DFT results

r²SCAN+U predicts that Ni3Fe4(PO4)6(001) surface (P-1, No. 2) (terminated by a half layer of O, with FeO beneath, from the bulk band edges) has an ionization potential of 7.54 eV.

HSE06 predicts that a (11-20)-oriented surface of rubidium calcium bromide Rb4CaBr6 (R-3c, No. 167) (terminated by 2 Rb, with 2 Br beneath, from the bulk band edges) has an ionization potential of 6.56 eV.

r2SCAN gives Y8SiSe4S3(0001) surface (R-3m, No. 166) (terminated by 4 Se, with 4 Y beneath) a work function of 5.58 eV.

r2SCAN predicts that a dilute As solute in Nb5Si3 (P63/mcm) (remark: it replaces Si) has a heat of solution at saturation of 0.31 eV and a change of volume of 1.3 Å³ per solute atom.